Computed values

When lead titanium rhenium oxide (Pb₂TiReO₆) (space group P1̄, #2) is calculated with r²SCAN, the formation energy from the elements is -1.96 eV per atom.
We ran r²SCAN+rVV10 on manganese rhodium telluride (MnRhTe) (space group F4̄3m, #216) and found that its magnetic moment is 1.37 μ_B/atom.
When LuOCl (space group P4/nmm, #129) (compare: structure) is calculated with RPBE, the Eg (RPBE) is 4.65 eV.
When ScGeBO5 (space group C2/c) is calculated with HSE06, the theoretical minimum direct energy gap is 6.17 eV.
When RbMg8Se8Br (space group Pm) is calculated with r²SCANh, the formation energy from the elements is -1.52 eV per atom.
We ran r²SCAN+rVV10 on tantalum molybdenum chloride (TaMoCl₇) (space group P4₂/mmc, #131) and found that its formation energy from the elements is -1.38 eV per atom.
When potassium sodium beryllium phosphide (K₂Na₂BeP₂) (space group R3̄m, #166) is calculated with HSEsol, the theoretical energy band gap is 1.59 eV.
When manganese beryllium boride (Mn₂BeB₂) (space group Immm, #71) is calculated with r²SCAN, the formation energy from the elements is -0.39 eV per atom.